DFT results

Compound	Symmetry	Case	Functional	Remark	Result
Cu3RhCo2Al6	Cmmm	-	WC	doubtful	net spin moment 0.0 Bohr magnetons per atom
CuCoTiO4	Imma	neutral Ti vacancy, 28-atom cell	PBEsol	-	computed E_LUMO − E_HOMO 0.000 eV
Ge1 Mg6 Si1 Sn1	Imm2	-	PBE+D3(BJ)	-	bulk modulus K 55 GPa
Co1 Pd1	C2/m	(100) slab, 17.4 Å film	r2SCAN	doubtful: it includes the strain energy of another functional's geometry	γ_surf 1.6 J/m2
Lu2 Nb1 O8 Ta1	P2	-	MACE-MPA-0 (machine-learned potential)	-	bulk modulus K 121 GPa
wolframite-type ScTaO4	P2/c	(001) slab, 5.1 Å film	PBEsol	-	valence band maximum below the vacuum level 6.9 eV
O'3-NaNiO2	C2/m	(100) surface, 5.0 Å film	LDA	-	valence band maximum below the vacuum level 6.8 eV
Br3 Cs1 Zn1	P63/mmc	-	RPBE	-	ΔEf -1.6 eV atom⁻¹